Computed values

rhombohedral B₆FeO₁₈Sr₆Y (R3̄); r2SCAN+U; 4d orbital population per Y atom (occupied states): 1.1; occupied Y 4d band centre relative to the VBM: -3.25 eV; 3d orbital population per Fe atom (occupied states): 5.6; occupied Fe 3d band centre relative to the VBM: -5.81 eV; 2p orbital population per B atom (occupied states): 1.0; occupied B 2p band centre relative to the VBM: -4.17 eV
orthorhombic La₅Mg₆Y (Cmmm); DFT (r2SCAN); 5d orbital population per La atom (occupied states): 2.8; centre of gravity of the occupied La 5d states with respect to the Fermi energy: -1.10 eV; 4f orbital population per La atom (occupied states): 0.1; centre of gravity of the occupied La 4f states with respect to the Fermi energy: -0.61 eV; 4d orbital population per Y atom (occupied states): 2.3; centre of gravity of the occupied Y 4d states with respect to the Fermi energy: -1.01 eV
Zn5Ga2 (Ibam); DFT (r2SCAN); 3d orbital population per Zn atom (occupied states): 10; centre of gravity of the occupied Zn 3d states with respect to the Fermi energy: -7.78 eV; 4s orbital population per Ga atom (occupied states): 1.5; centre of gravity of the occupied Ga 4s states with respect to the Fermi energy: -5.81 eV; 4p orbital population per Ga atom (occupied states): 2.7; centre of gravity of the occupied Ga 4p states with respect to the Fermi energy: -4.05 eV
Ni9Zn2Al (P4/mmm); DFT (r2SCAN); 3d orbital population per Ni atom (occupied states): 8.9; centre of gravity of the occupied Ni 3d states with respect to the Fermi energy: -1.93 eV; 3d orbital population per Zn atom (occupied states): 10; centre of gravity of the occupied Zn 3d states with respect to the Fermi energy: -7.25 eV; 3p orbital population per Al atom (occupied states): 2.5; centre of gravity of the occupied Al 3p states with respect to the Fermi energy: -4.31 eV